Task: estimate the rigid-ion Morse (force field) result for LiNbO3-type ZnGeO3 in R3c.
Answer: c44 112.0 GPa, Poisson's ratio (Voigt–Reuss–Hill average) 0.278, longitudinal sound speed in the polycrystalline material 7.825 km/s, v_t (polycrystal) 4.340 km/s and elastic-constant Debye temperature T_D 680.9 K

Task: estimate the DFT-PBEsol result for Hf on the Fe site in Ru2FeAl in R-3m (sublattice concentration 1/8).
Answer: near-Fermi-level density of states (DOS, window half-width ≈ 0.4 eV) 0.676 states/eV per atom, spin polarisation of the electronic states near the Fermi level 3.08 %, cell spin magnetic moment 3.1 Bohr magnetons and maximum local spin moment 2.721 Bohr magnetons

Task: estimate the DFT-PBEsol result for Ni2CuAl5 in P2.
Answer: near-Fermi-level density of states (DOS, window half-width ≈ 0.4 eV) 0.311 states/eV per atom

Q: What does DFT-r2SCAN give for Hg on the Zn site in Cs3ZnH5 in I4/mcm (sublattice concentration 1/4)?
A: The a-axis length is 8.287 Å, the unit-cell edge length c is 12.32 Å, the doped-site bond distance d_avg, averaged over the 4 nearest neighbours is 1.801 Å and the change in average atomic volume is 1.879 %.

Q: What does PET-MAD-S 1.6 (machine-learned potential) give for As on the Se site (next to 2 Pb and 4 Sn) in PbSnSe2 in P-1 (sublattice concentration 1/12)?
A: The energy of substitution is 0.99 eV.

Q: What does DFT-PBEsol give for a neutral Si vacancy (site 1 of 8) in Zr3Ti4NiSi8 in Pm (32-atom cell, from the pure elements)?
A: The formation energy E_f is 3.12 eV.

Q: What does MS-B86bl give for the (100) facet of TiIrAl2 in I-4m2 (slab thickness = 9.7 Å)?
A: The vacuum work function is 4.28 eV.

Task: estimate the r²SCAN+D3(BJ) result for the (110) surface of CaZn2Al2 in P4/nmm (6.2 Å film).
Answer: vacuum work function 3.81 eV

Q: What does DFT-HSE06 give for the (110) facet of Ti4VGa5 in P4/mmm (slab thickness = 3.9 Å) (remark: doubtful: it includes the strain energy of another functional's geometry)?
A: The E_surf is 1.36 J/m².

Task: estimate the DFT-PBEsol result for Au substituting for Pd in MgRh2PdB in P2/m (1 in 6).
Answer: near-Fermi-level density of states (DOS, window half-width ≈ 0.4 eV) 0.731 states/eV per atom

Q: What does DFT-PBEsol give for a neutral In vacancy in Mg2InN in R-3m (28-atom cell, from the pure elements)?
A: The formation energy E_f is 0.72 eV.

Q: What does DFT-PBEsol give for TiVO4 in P21/m?
A: The net spin moment is 0.17 μB per atom.

Task: estimate the DFT-PBEsol result for the (110) surface of Cs2HgF6 in Fm-3m (12.8 Å film).
Answer: vacuum work function 7.23 eV

Q: What does DFT-r2SCAN give for MoPt4 in I4/mmm?
A: The volume is 15.2 Å³/atom.

Q: What does DFT-PBEsol give for Na2AgAsS4 in I-4?
A: The average electron effective mass is 0.33 mₑ.

Task: estimate the DFT-HSE06 result for the (001) facet of In3BiSe in P21/m (slab thickness = 9.6 Å).
Answer: calculated VBM–CBM gap 0.00 eV

Q: What does DFT-PBEsol give for CdZn4Se4Te in R3m?
A: The volume is 24.5 Å³/atom.

Task: estimate the DFT-PBEsol result for the (001) surface of ZnSi2O5 in Cmcm (4.9 Å film).
Answer: E_surf 0.97 J/m²

Q: What does HISS give for the (0001) facet of Ir2Pt in P-3m1 (slab thickness = 20.0 Å)?
A: The vacuum work function is 5.54 eV.

Q: What does GAM give for BaSr2TeS2 in Cc?
A: The harmonic mean of the directional hole effective masses is 0.592 mₑ and the mixing energy relative to BaSr2S3 and BaSr2Te3 in the C2/c structure is 52.86 meV atom⁻¹.

Task: estimate the DFT-PBEsol result for neutral antisite Pd on the Cl sublattice in a sheet of PdCl2 (periodic cell with 36 atoms).
Answer: calculated largest spacing between adjacent energy levels near the Fermi level 0.233 eV and calculated energy gap between occupied and unoccupied states 0.233 eV

Task: estimate the MACE-MPA-0 (machine-learned potential) result for CaAlSi in I41md.
Answer: heat of formation -0.38 eV atom⁻¹

Task: estimate the HISS result for the (110) facet of CsCl-type FeSi (slab thickness = 9.7 Å).
Answer: vacuum work function 4.81 eV

Task: estimate the r²SCAN+rVV10 result for the (110) facet of ZrCoNiZn in F-43m (slab thickness = 4.2 Å).
Answer: E_surf 1.96 J/m²